Calculations on Sr$_2$CuGe$_3$ (Fmmm, no. 69) with DFT (r2SCAN) yield an ε$_2$ at 3 eV excluding the intraband (Drude) term of 12 and an ε$_2$ at 5 eV excluding the intraband (Drude) term of 7.2.
With DFT (r2SCAN), we obtain for SrNiIrCu (R3m, no. 160) an ε$_2$ at 3 eV excluding the intraband (Drude) term of 11 and an ε$_2$ at 5 eV excluding the intraband (Drude) term of 5.1.
With DFT (r2SCAN), we obtain for Y$_3$Ir$_2$Si$_4$ (C2/m, no. 12) an ε$_2$ at 0.5 eV excluding the intraband (Drude) term of 62, an ε$_2$ at 0.75 eV excluding the intraband (Drude) term of 30, an ε$_2$ at 1 eV excluding the intraband (Drude) term of 26, an ε$_2$ at 1.25 eV excluding the intraband (Drude) term of 25, an ε$_2$ at 1.5 eV excluding the intraband (Drude) term of 20 and an ε$_2$ at 2 eV excluding the intraband (Drude) term of 16.
With DFT (r2SCAN), we obtain for Mg6AlO8 (Fm-3m) an ε$_2$ at 0.5 eV excluding the intraband (Drude) term of 12, an ε$_2$ at 0.75 eV excluding the intraband (Drude) term of 9.1, an ε$_2$ at 1 eV excluding the intraband (Drude) term of 3.9, an ε$_2$ at 1.25 eV excluding the intraband (Drude) term of 0.53, an ε$_2$ at 1.5 eV excluding the intraband (Drude) term of 0.93 and an ε$_2$ at 2 eV excluding the intraband (Drude) term of 0.44.